Within DFT (r2SCAN), molybdenum (Mo) (#229) (under uniaxial strain perpendicular to (111), in-plane lattice parameters fixed) is found to have a stiffness of the softest long-wavelength acoustic wave (at 12% tensile strain) of 51.1 GPa.
iridium (Ir) (#225) (uniaxial tension along [100] superimposed on a constant hydrostatic tensile stress of 2 GPa, other stress components relaxed, stress and strain relative to the hydrostatic state) was studied in DFT (r2SCAN) (remark: past the first instability in r2SCAN), where its stiffness of the softest long-wavelength acoustic wave (at 12.5% tensile strain) equals 90.8 GPa, its stiffness of the softest long-wavelength acoustic wave (at 15% tensile strain) equals 60.0 GPa and its stiffness of the softest long-wavelength acoustic wave (at 17.5% tensile strain) equals 27.2 GPa.
Within DFT (r2SCAN), WSi2 (I4/mmm) (C11b structure, under a constant hydrostatic pressure of 4 GPa, in tension along [100], other stresses relaxed, stress and strain counted from the hydrostatic state) is found to have a stiffness of the softest long-wavelength acoustic wave (at 10% tensile strain) of 119.6 GPa and a stiffness of the softest long-wavelength acoustic wave (at 12.5% tensile strain) of 96.5 GPa.
ruthenium aluminide (RuAl) (#221) (tensile loading in the [221] direction, uniaxial stress state) was studied in DFT (r2SCAN) (remark: run without spin, though a magnetic state lies lower at the highest stress; past the first instability in r2SCAN), where its stiffness of the softest long-wavelength acoustic wave (at 15% tensile strain) equals 26.8 GPa.
Within DFT (r2SCAN), titanium disilicide (TiSi2) (#70) (C54 structure, axes b < a < c, in compression along [010], other stresses relaxed) (remark: past the first instability in r2SCAN) is found to have a stiffness of the softest long-wavelength acoustic wave (at 14% compressive strain) of 51.5 GPa.
Within DFT (r2SCAN), hafnium dioxide (HfO2) (#14) (laterally constrained uniaxial deformation normal to (100), baddeleyite structure, a < b < c, monoclinic angle β = 100°) is found to have a stiffness of the softest long-wavelength acoustic wave (at 6% tensile strain) of 59.8 GPa and a stiffness of the softest long-wavelength acoustic wave (at 9% tensile strain) of 46.6 GPa.
tantalum mononitride (TaN) (#187) (WC-type, uniaxial compression along [10-10], other stress components relaxed) was studied in DFT (r2SCAN), where its stiffness of the softest long-wavelength acoustic wave (at 16% compressive strain) equals 45.2 GPa.
Within DFT (r2SCAN), tungsten (W) (#229) ([100] tensile test at a constant confining pressure of 8 GPa, other stresses relaxed, stress and strain measured from the hydrostatically compressed state) is found to have a stiffness of the softest long-wavelength acoustic wave (at 12.5% tensile strain) of 34.8 GPa.
Within DFT (r2SCAN), ruthenium metal (Ru) (#194) (constant hydrostatic P = −2 GPa, (0001)[1-100] shear, other σ_ij relaxed, stress and strain referenced to the state under P alone) is found to have a stiffness of the softest long-wavelength acoustic wave (at 12.2% shear strain) of 25.8 GPa.
Within DFT (r2SCAN), nickel monoaluminide (NiAl) (#221) (shear plane (110), shear direction [001], constant isotropic confining pressure 8 GPa, all other stresses relaxed, stress and strain zeroed after pressurization) (remark: past the first instability in r2SCAN) is found to have a stiffness of the softest long-wavelength acoustic wave (at 21% shear strain) of -6.9 GPa.
Within DFT (r2SCAN), titanium mononitride (TiN) (#225) ([100] tensile test at a constant confining pressure of 8 GPa, other stresses relaxed, stress and strain measured from the hydrostatically compressed state) (remark: past the first instability in r2SCAN) is found to have a stiffness of the softest long-wavelength acoustic wave (at 10% tensile strain) of 99.9 GPa and a stiffness of the softest long-wavelength acoustic wave (at 12.5% tensile strain) of 53.2 GPa.
Within DFT (r2SCAN), elemental silver (Ag) (#225) ((110)[1-10] shear loading, all other σ_ij = 0) is found to have a stiffness of the softest long-wavelength acoustic wave (at 12.2% shear strain) of 6.4 GPa.
platinum (Pt) (#225) ((111)[1-10] shear loading, all other σ_ij = 0) was studied in DFT (r2SCAN) (remark: a lower, probably false magnetic state was set aside), where its stiffness of the softest long-wavelength acoustic wave (at 3.5% shear strain) equals 12.3 GPa.
aluminum (Al) (#225) (shear plane (111), shear direction [11-2], constant isotropic confining pressure 4 GPa, all other stresses relaxed, stress and strain zeroed after pressurization) was studied in DFT (r2SCAN), where its stiffness of the softest long-wavelength acoustic wave (at 10.5% shear strain) equals 17.6 GPa and its stiffness of the softest long-wavelength acoustic wave (at 14% shear strain) equals 9.8 GPa.
Au (Fm-3m) (in tension along [110], other stresses relaxed) was studied in DFT (r2SCAN), where its stiffness of the softest long-wavelength acoustic wave (at 3.8% tensile strain) equals 1.4 GPa.
Within DFT (r2SCAN), AlN (P63mc) (wurtzite structure, in compression along [2-1-10], other stresses relaxed) (remark: past the first instability in r2SCAN) is found to have a stiffness of the softest long-wavelength acoustic wave (at 16% compressive strain) of -29.6 GPa, a stiffness of the softest long-wavelength acoustic wave (at 18% compressive strain) of -66.0 GPa and a stiffness of the softest long-wavelength acoustic wave (at 28% compressive strain) of -353.7 GPa.
Within DFT (r2SCAN), GaAs (F-43m) (under a constant hydrostatic tension of 2 GPa, in tension along [100], other stresses relaxed, stress and strain counted from the hydrostatic state) is found to have a stiffness of the softest long-wavelength acoustic wave (at 27.5% tensile strain) of 6.5 GPa.
scandium trialuminide (Al3Sc) (#221) (Cu3Au-type (L1_2), tensile loading in the [110] direction, zero transverse and shear stresses) was studied in DFT (r2SCAN), where its stiffness of the softest long-wavelength acoustic wave (at 15% tensile strain) equals 9.7 GPa.
Within DFT (r2SCAN), Si3N4 (P63/m) (β-Si3N4-type structure, in uniaxial strain normal to (11-20), lateral lattice held) is found to have a stiffness of the softest long-wavelength acoustic wave (at 18% tensile strain) of 66.7 GPa.
cobalt disilicide (CoSi2) (#225) (fluorite-type structure, under a constant hydrostatic pressure of 4 GPa, in shear on (001) along [110], other stresses relaxed, stress and strain counted from the hydrostatic state) was studied in DFT (r2SCAN), where its stiffness of the softest long-wavelength acoustic wave (at 10.5% shear strain) equals 15.0 GPa.
Within DFT (r2SCAN), InP (F-43m) (in tension along [100], other stresses relaxed) is found to have a stiffness of the softest long-wavelength acoustic wave (at 30% tensile strain) of 1.3 GPa.
Ge (Fd-3m) (in tension along [100], other stresses relaxed) was studied in DFT (r2SCAN), where its stiffness of the softest long-wavelength acoustic wave (at 22.5% tensile strain) equals 10.2 GPa.
Within DFT (r2SCAN), ZrB2 (P6/mmm) (AlB2-type structure, in shear on (10-11) along [-12-10], other stresses relaxed) is found to have a stiffness of the softest long-wavelength acoustic wave (at 24.5% shear strain) of 42.1 GPa.
silicon dioxide (SiO2) (#152) (trigonal α-quartz lattice, stretched along [10-10], other strains unconstrained) was studied in DFT (r2SCAN), where its stiffness of the softest long-wavelength acoustic wave (at 42.5% tensile strain) equals 10.6 GPa.
molybdenum disilicide (MoSi2) (#139) (C11b phase, under uniaxial compressive stress along [110]) was studied in DFT (r2SCAN), where its stiffness of the softest long-wavelength acoustic wave (at 10% compressive strain) equals 127.7 GPa and its stiffness of the softest long-wavelength acoustic wave (at 14% compressive strain) equals 107.4 GPa.
Within DFT (r2SCAN), aluminium oxide (Al2O3) (#167) (corundum structure, (0001)[-1100] shear, all other stress components relaxed) is found to have a stiffness of the softest long-wavelength acoustic wave (at 14% shear strain) of 70.4 GPa and a stiffness of the softest long-wavelength acoustic wave (at 17.5% shear strain) of 43.2 GPa.
Within DFT (r2SCAN), Ga2O3 (C2/m) (β-gallia-type structure, axes b < c < a, β = 104°, in tension along [010], other stresses relaxed) is found to have a stiffness of the softest long-wavelength acoustic wave (at 5% tensile strain) of 33.8 GPa and a stiffness of the softest long-wavelength acoustic wave (at 7.5% tensile strain) of 16.1 GPa.
silicon carbide (SiC) (#186) (4H, (0001)[2-1-10] shear, all other stress components relaxed) was studied in DFT (r2SCAN), where its stiffness of the softest long-wavelength acoustic wave (at 28% shear strain) equals 39.2 GPa.